{"formula": "hydroxylated monoclinic HfO2(-111), with 2.3 terminal OH and 2.3 bridging OH per nm²", "case": "N atom (bonded to H and 2 C, and to Hf of the surface; donating an H bond to O) of intact adsorbed HNEtMe, coverage 0.76 per nm²", "xc": "PBEsol ΔSCF on r2SCAN+rVV10 geometries", "remark": "its lab check passed, but had no case like this", "N 1s binding energy (referenced to the vacuum level of the adsorbate-free surface, calibrated to one measured line) [eV]": 404.38}
{"formula": "adsorbate-free β-Si3N4(0001)", "case": "surface N atom (bonded to 2 Si, and to C of the adsorbate; 0.2 Å below the adsorbate-free surface's top heavy atom) beside reacted HCOOH (split into OH (on Si) and CHO (on N and Si)), areal coverage of 0.67 per square nanometer", "xc": "PBEsol ΔSCF on r2SCAN+rVV10 geometries", "remark": "its lab check passed, but had no case like this; the surface is metastable, as it has a lower form; other products may be lower; less sure, as electrons probably drifted into a level that the hole pulls down", "N 1s binding energy (referenced to the vacuum level of the adsorbate-free surface, calibrated to one measured line) [eV]": 405.13, "EB(N 1s) − EB(substrate N 1s) [eV]": 2.32}